First-principles data

According to r2SCAN+rVV10 with HSE06 band edges, N on Ge's site in In2GeSe (I-42d) (in the growth that favours it most) (remark: further charges may be stable) has a defect formation energy with E<sub>F</sub> halfway between the VBM and CBM of 1.32 eV.

According to r2SCAN, neutral V<sub>C</sub> in Y<sub>4</sub>C<sub>7</sub> (P2<sub>1</sub>/c) (Wyckoff position 4e at (0.41, 0.1, 0.64), C-rich limit) has a variation of the total magnetic moment of 0.0 μB.

At the r2SCAN+U level, the (111) surface of Mg3MnO2(BO3)2 (C2/m) (ending in O over half a plane of Mg2B2, O, O, O and MgMn, from the bulk band edges) shows an E<sub>vac</sub> − E<sub>VBM</sub> of 6.98 eV.

At the r2SCAN level, the (11-1) surface of Li4Sr3Si2N6 (C2/m) (ending in Li over LiSrN) shows an unoccupied surface-state position below the conduction band edge of 1.33 eV and a mean in-plane tensile surface stress of 0.7 N/m.

According to HSE06, B on C's site next to interstitial C in 4H-SiC (P63mc) (remark: B_C–C_i(+3) has rearranged away from the named sites) has a total magnetic moment in charge state +3 of 0 μB.

At the r2SCAN with HSE06 band edges level, Ca<sub>Bi</sub> in Ca<sub>2</sub>BiO<sub>6</sub>As (Cmc2<sub>1</sub>) shows an acceptor ionization energy (0/-) of 1.27 eV and a (0/-) acceptor level below the conduction band of 3.26 eV.

At the r2SCAN with HSE06 band edges level, Mg<sub>Cu</sub> in CuYOSe (P4/nmm) (remark: further charges may be stable) shows a ZPL energy for hole capture by the -1 charge state of 2.15 eV, a d<sub>FC</sub> (hole capture, initial charge state -1) of 0.50 eV, a mean energy of the phonons coupled to hole capture by a centre of charge -1 of 25 meV, a lower bound on the electron–phonon coupling strength (Huang–Rhys S) for hole capture at defect charge -1 of 20.3, a classical NMP hole-capture barrier (initial charge state -1) of 1.36 eV and a luminescence band maximum for radiative capture of a hole by the defect with charge -1 of 1.65 eV.

According to r2SCAN, the (010) face of open-framework Si (Si24) (outermost layer half a plane of Si, subsurface Si and Si, from the bulk band edges) has an E<sub>vac</sub> − E<sub>VBM</sub> of 4.62 eV. In the lab, Si (Fd-3m) shows an ionisation energy of 5.12 eV.